Simulation summary

second transition state in the aqueous cleavage of the Si-Cl bond of SiCl(OH)2-Cl by F⁻, 3 further explicit waters, etchant at 1 mol/L, associative path; at this point: Si-Cl breaks | ωB97M-V/SMD//B3LYP-D4 | Si(central)–Cl(leaving) Wiberg index: 0.37 | charge of the central Si in Knizia's intrinsic atomic orbital scheme: 1.74 e | IAO partial charge of the leaving chlorine atom: -0.70 e
transition state in the aqueous cleavage of the Si-Cl bond of Si(OSiH3)2(OH)-Cl (a cluster model of SiO2 with leftover Cl) by HF2⁻, 3 further explicit waters, etchant at 1 mol/L, direct path with no adduct; at this point: Si-F forms and Si-Cl breaks | ωB97M-V/SMD//B3LYP-D4 | Si(central)–Cl(leaving) Wiberg index: 0.68 | charge of the central Si in Knizia's intrinsic atomic orbital scheme: 1.77 e | IAO partial charge of the leaving chlorine atom: -0.47 e | bond order (Wiberg) of the nascent Si–F bond: 0.18